Computed values

hydroxylated anatase TiO2(001), with 4.7 terminal OH per nm², surface Ti atom (bonded to 4 O, and to S of the adsorbate; 1.5 Å below the adsorbate-free surface's top heavy atom) beside the adsorbed product of the step OH* + H2S → SH* + H2O, coverage 0.78 per nm² by r2SCAN+rVV10 (remark: the real surface's full reconstruction is left out; the product may have lower forms) → d_min(Ti–O) 1.75 angstrom, longest Ti–O bond length 2.01 angstrom, interatomic distance of the Ti-S bond (substrate to adsorbate) 2.38 angstrom
Pca2₁ Hf₀.₅Zr₀.₅O₂ with Mg on 6.25% and Ta on 12.5% of the cation sites, fully relaxed Hf₁₃Zr₁₃Ta₄Mg₂O₆₄ supercell, one special quasi-random structure by LDA → mean strain-clamped static permittivity, electronic plus ionic 23.5, ε11^S (static, a = long axis) 20.8, b-axis static k value at fixed strain 25.8, static dielectric constant along the polar c axis at fixed strain 23.8
polar orthorhombic HfO₂ (space group Pca2₁), (F_{O}–N_{O}) defect complex, charge +1, spin 1/2, on the O site with 3 Hf at a mean 2.10 Å and the O site with 3 Hf at a mean 2.10 Å, about C1 symmetry, nucleus: Hf with 1 N at 2.10 Å and 6 O at 2.13 to 2.22 Å, 2.1 Å from the atom with the most spin by r2SCAN on HSE06 geometries (remark: the electron may be partly the host's own) → net spin within the atom's Voronoi cell -0.004 electrons
reaction of VCl₄ with N₂H₄ to form V(NH₂NH)Cl₃ and HCl in the gas phase by transition-state theory with Eckart tunneling on ωB97M-V//ωB97X-D3(BJ) (remark: this method missed its lab check on rates; overstated, as the saddle lies below the reactants) → log10(k∞/k_coll) at 100 °C -2.3, log10(k∞/k_coll) at 200 °C -2.9, log10(k∞/k_coll) at 300 °C -3.3, log10(k∞/k_coll) at 400 °C -3.5
clean Ta(110) single-crystal surface, ordered monolayer of the phosphonic acid C11H25O4P (R-PO(OH)2 → RPO3H* + ½ H2, R = 11-hydroxyundecyl) by rev-vdW-DF2 (remark: not checked against measurements; a small difference, which magnifies errors) → energy change per molecule added on taking the packing density from 3.72 to 4.35 per nm² (negative if energy is released) -4.3 eV, energy change per molecule added on taking the packing density from 4.35 to 5.21 per nm² (negative if energy is released) -3.1 eV
a-SiO₂ (4.1 OH/nm²), band of the symmetric C-H stretch of CH3 bonded to C (2 modes per cell) at the reacting site before the step O-H* + (O)2Hf(NEtMe)2* → (O)3Hf(NEtMe)* + HNEtMe (earlier: Hf(NEtMe)4 binds at O-H and loses NEtMe as HNEtMe, then the grafted group loses NEtMe as HNEtMe to another O-H), slab model with a cell area of 1.5 nm² by r2SCAN+rVV10 (remark: one small patch, and a learned potential made the glass) → mean bond length ⟨r⟩ of the stretching bonds 1.095 angstrom, bond-parallel Cartesian force constant k∥ between the two bonded atoms 29.4 eV/Å²
Zr (single atom) / free-standing pristine 1L InSe by RPBE on r2SCAN+rVV10 geometries (remark: not checked against measurements; may not be converged; the highest hop lies on one face, not in the crossing; a lower state that displaces an atom of the sheet isn't counted) → through-sheet diffusion barrier from the deepest site 1.53 eV
Ti2AlC (space group P63/mmc), Y migration by the vacancy mechanism, on Al's site, paired with a vacancy of Al by r2SCAN (remark: this method missed its lab check; diffusion in real samples may be far faster) → Q with thermal equilibrium vacancies (relative to bulk Al) 3.85 eV
iodine adatom on the Ru(0001) surface precovered with 1.3 hfac per nm², 1.59 nm² cell, hfac: hexafluoroacetylacetonate by rev-vdW-DF2 → d(I_ads–Ru_surf), shortest 2.71 angstrom
monoclinic As₂Se₃ (space group P2₁/c), Co_{As} center, 3-fold Se-coordinated 4e site, d_avg = 2.42 Å, each μ fixed at its elemental-phase value by HSE06 (remark: a hybrid suits this metal reservoir poorly; not checked against measurements) → formation energy with the Fermi level at midgap -0.35 eV, energetically most favorable charge state, Fermi level halfway between VBM and CBM -1 e, energy of formation for net charge +2 with the electron chemical potential at the VBM -0.32 eV, energy of formation for net charge 0 with the electron chemical potential at the VBM 0.23 eV, energy of formation for net charge -1 with the electron chemical potential at the VBM 0.67 eV
SiH2Cl2 adsorbed on Co/Si-terminated CoSi(100) precovered with 1.3 iPr-amd per nm², 1.56 nm² cell, iPr-amd: N,N'-diisopropylacetamidinate by rev-vdW-DF2 (remark: it may split as it lands) → d(Si_ads–Co_surf), shortest 2.18 angstrom, d(H_ads–Co_surf), shortest 1.53 angstrom, d(Cl_ads–Co_surf), shortest 2.35 angstrom, longest Cl-Si bond length in the adsorbate 2.29 angstrom, longest Si-H bond length in the adsorbate 1.86 angstrom
amorphous Ga-Zn mixed oxide with a molar Ga-to-Zn ratio of 1:1, Ga atom (neighbours O at 1.81, 1.82, 1.83 and 1.88 Å; nearest metal Zn at 3.12 Å; 2.46 Å from the defect) at interstitial H (charge +1; as a hydroxyl; nearest metals Zn at 2.5 Å, Ga at 2.5 Å, Ga at 2.5 Å, Ga at 2.6 Å and Zn at 2.8 Å) by r2SCAN (remark: not checked against measurements; a learned potential made the glass; includes a lasting rearrangement of the glass; without the cell's charged background, about 0.2 eV higher per unit of positive charge; with the core hole its sign may differ) → Ga 1s binding energy shift without final-state effects, relative to the Ga average in the defect-free film 0.23 eV, initial-state ΔBE(Ga 1s) vs. the same atom without the defect -0.20 eV
transition state of the gas-phase ligand exchange Mo(N(CH3)2)4 + AlH3 → MoH(N(CH3)2)3 + AlH2(N(CH3)2), singlet pathway, elementary step 1 of 2 by ωB97X-D3(BJ) → molybdenum–nitrogen distance for the bond that the reaction cleaves 1.93 angstrom, Mayer bond order (MBO) of the Mo–N bond cleaved during the reaction 0.95, aluminum–hydrogen distance for the bond that the reaction cleaves 1.58 angstrom, Mayer bond order (MBO) of the Al–H bond cleaved during the reaction 0.93, d(Mo–H) for the bond formed by the reaction 4.25 angstrom, Mo-H MBO (bond formed on reaction) 0.00
otherwise H-terminated Ge(001)-(2×1), reaction SiH3CH3(g) → SiH3* + CH3* (dissociative adsorption; SiH3 goes to the Sn atom and CH3 to the Ge atom) at the two atoms of one dimer (bare Ge and bare Sn), 2.56 nm² simulation cell by RPBE//r2SCAN+rVV10 (remark: not checked against measurements) → precursor-state adsorption energy before reaction (negative = bound) 0.24 eV, reaction energy at the most stable site found, from separated reactants to product -0.54 eV
Al(iPr-amd)Cl adsorbed on Al-terminated NiAl(100), iPr-amd: N,N'-diisopropylacetamidinate by rev-vdW-DF2 → work function change upon adsorption at one adsorbate per 1.49 nm² -0.33 eV, upper end of the adsorbate's harmonic vibrational spectrum 3048 1/cm
otherwise hydrogen-covered GaN(0001) surface, reaction SiH2Cl2(g) + NH2* → NH(SiH2Cl)* + HCl(g) (exchange with a surface group; the molecule's Si atom gives one of its own H atoms to the leaving group, and takes the surface's) at a surface Ga atom, 75% H coverage of the top-layer atoms, H bonded to a neighbouring Ga, lateral cell area 1.05 nm² by r2SCAN+rVV10 (remark: other bonds change too; the saddle covers only a later part of the step; the surface rearranged as it relaxed) → TS distance between the Si and N atoms that become bonded 1.73 angstrom, TS distance between the Si and H atoms that become bonded 2.77 angstrom, TS distance between the H and Cl atoms that become bonded 2.90 angstrom, transition-state interatomic distance of the Si–Cl bond broken in the reaction 3.44 angstrom, transition-state interatomic distance of the Si–H bond broken in the reaction 1.47 angstrom, transition-state interatomic distance of the N–H bond broken in the reaction 1.96 angstrom
cubic GaSb, Va_{Sb} center, charge -1, atom: Ga with 4 Sb at 2.64 to 2.67 Å, 5.2 Å from the defect by HSE06 ΔSCF on r2SCAN geometries (remark: such values missed their lab check, which had only other elements; metastable, as the same atoms form a lower defect; one k-point can split like atoms by about 0.3 eV) → Ga 2p core-level shift relative to the perfect crystal -0.30 eV
zinc at the coincidence-lattice interface between Ru(0001) and the N-terminated (0001̄) face of wurtzite-structure AlN, A = 0.76 nm² per solute, coincidence lattice of 4:3 surface meshes, azimuthal rotation 30°, AlN strained by 0.5% and 0.5% by RPBE (remark: the same calculation in r2SCAN missed its lab check; an idealized interface, with no sites tried inside the AlN) → ΔW_sep per solute atom (Rice-Wang), solute on the Ru fracture surface, negative for embrittlement -0.53 eV
β-PbF2(111), reaction Pb* + 2 F* + HCl(g) → Pb vacancy + PbFCl(g) + HF(g) at a top Pb atom (originally bonded to 7 F), 1.35 nm² cell by HSE06-D3(BJ)//r2SCAN+rVV10 (remark: r2SCAN+rVV10 missed its lab check on which materials etch; may include a rearrangement of the surface; the vacancy's form may be peculiar to r2SCAN+rVV10) → overall ΔE per removed atom 2.73 eV
normal Si-O bond close to the Si(001)/SiO₂ interface, 0.7 Å into the amorphous SiO2 from interface 1, total charge 0, reaction: Si-O + NH3 → Si-NH2 + H-O by HSE06 + transition-state theory with a kT/h prefactor (remark: one path at one site in one model; the bonds that change differ from those named; not checked against measurements) → log₁₀ of the forward reaction rate (s⁻¹) including zero-point energy at 125 °C -17.3, log₁₀ of the forward reaction rate (s⁻¹) including zero-point energy at 400 °C -4.8, base-10 logarithm of the reverse rate constant (s⁻¹) including zero-point energy at 125 °C 4.0, base-10 logarithm of the reverse rate constant (s⁻¹) including zero-point energy at 400 °C 7.8
β-Si₃N₄(0001) (NH₂: 6.0/nm², NH: 6.0/nm²), reaction Ta-N-H* + Ti(NMe2)4 → Ta-N-Ti(NMe2)3* + HNMe2 (next cycle's ligand exchange; following N-H* + TaCl5 → N-TaCl4* + HCl and then N-TaCl4* + NH3 → N-TaCl3(NH2)* + HCl and then N-TaCl3(NH2)* + NH3 → N-TaCl2(NH2)2* + HCl and then N-TaCl2(NH2)2* + NH3 → N-TaCl(NH2)3* + HCl and then N-TaCl(NH2)3* + NH3 → N-Ta(NH2)4* + HCl; the grafted Ta is bonded to one NH of the surface), computational cell spanning 1.50 nm^2 by r2SCAN+rVV10 (remark: other bonds change too) → surface-normal dipole of the simulation cell at the TS minus that of the surface before reaction (positive outwards) -0.02 e Å
H-covered Si₀.₅Ge₀.₅(100) surface (2×1, 1 H on each dimer atom), etch step (*Si)2Si(OH)2 + H2O(g) + H2O(g) → (*Si)Si(OH)3 + *SiH + H2O(g) (H2O breaking the Si-Si back bond, with a second H2O as the proton's relay; once the site has reacted with 1 H2O), attack on the 2.36 Å bond of Si, initial distances to O, O, Si and Si of 1.64, 1.65, 2.36 and 2.36 Å respectively, 1.22 nm² slab cell by HSE06-D3(BJ)//r2SCAN+rVV10 with a ωB97M-V cluster correction (remark: r2SCAN+rVV10 missed its lab check on barriers; one random arrangement of the alloy) → barrier height ΔE‡ above the adsorbed pre-reaction complex 1.50 eV, relative TS energy (separated reactants = 0) 0.50 eV, transition-state energy relative to the adsorbed products 1.72 eV
Ta(CH₃)₃Cl₂* scission to Ta(CH₃)₃Cl* + Cl* on Si-terminated TaSi₂ (101̄2) precovered by 7.9 Cl nm⁻², periodic surface cell of 1.53 square nanometres by rev-vdW-DF2 (remark: this method missed its lab check on clean surfaces' barriers; the layer has a lower arrangement that the search missed; the surface itself rearranges; counts from the reactant's rearranged layer; the top may be too high, as its layer is in a higher form than the reactant's; may include a further rebuilding of the surface; no saddle was found on the path) → maximum energy along the proposed reaction path, relative to the gas-phase reactant 0.80 eV
aqueous acid attack by H₃O⁺ on cluster-modeled SiO₂ (Si(OSiH₃)(OH)₂-OSiH₃) with hydrolytic Si-O bond rupture, associative attack at 1 molar etchant, with 6 more water molecules included explicitly by LC-ωPBE-D3(BJ)/SMD//B3LYP-D4 (remark: this method missed its lab check; the change with temperature is unreliable; probably too high, as the hydronium must stay beside the bond) → base-10 logarithm of the per-bond Eyring rate in s⁻¹ at 80 °C and an etchant concentration of 1 mol L⁻¹ -0.7, base-10 logarithm of the per-bond Eyring rate in s⁻¹ at 160 °C and an etchant concentration of 1 mol L⁻¹ -0.3